Simulation summary

crystal; symmetry; system; method; ΔH_f [eV atom⁻¹]; measured
orthorhombic barium iodide; Pnma, no. 62; -; DFT (PBE); -1.82; formation enthalpy = -602 kJ/mol (298 K)
SrHgIn3; I4mm; -; r2SCAN meta-GGA; -0.43; -
BiTi₃; Pm-3n, no. 223; -; r2SCAN meta-GGA; -0.18; -
MoFeB; Pnma; no spin; DFT (PBE); -0.37; -
LiOH·H₂O; Ama2, no. 40; -; r²SCAN+rVV10; -1.37; LiOH(H2O) (C2/m): formation enthalpy = -788.01 kJ/mol (298.15 K)
V₃MgO₆; P2₁, no. 4; -; r²SCAN+D3; -2.74; -
BiNi₂Lu; F-43m, no. 216; -; r2SCAN meta-GGA; 0.08; -
FeCr2Se4; C2/m; -; r2SCAN meta-GGA; -0.69; -
In₂SiH₂Te₂; Imm2, no. 44; -; r2SCAN meta-GGA; -0.20; -
Ba3Nb2O8; R-3; -; r2SCAN meta-GGA; -3.16; -
NaAlF4; Cmcm; -; DFT (PBE); -3.31; -
Ca₃S₂Br₂; R-3m, no. 166; -; vdW-DF-cx; -2.20; -
Ni₄Th₄Si₇; Cmcm, no. 63; -; r2SCAN meta-GGA; -0.84; -
W₂CrRb₂O₈; C2/m, no. 12; -; r2SCAN meta-GGA; -2.27; -
Lu₄La₂O₉; C2/m, no. 12; -; r2SCAN meta-GGA; -3.72; -
Bi₂ThCs₂; Ibam, no. 72; -; r²SCAN+rVV10; -0.53; -
potassium yttrium tetrafluoride; P4/mmm, no. 123; -; r²SCAN+rVV10; -4.04; -
CuGd₃O₆; C2/m, no. 12; -; r2SCAN meta-GGA; -2.93; -
PtCsSb; P-6m2, no. 187; -; r2SCAN meta-GGA; -0.45; -
SnCoLi₂O₄; P2/c, no. 13; -; r²SCAN+U; -1.91; -
Ir₂NpGe₂; I4/mmm, no. 139; -; r2SCAN meta-GGA; -0.71; -
RhCuK₂Cl₆; P4/mnc, no. 128; -; HSEsol; -1.33; -
Ca6Au2N3Cl; P-3m1; -; r2SCAN meta-GGA; -1.21; -
IrCsSe₂; R-3m, no. 166; -; DFT (PBE); -0.57; -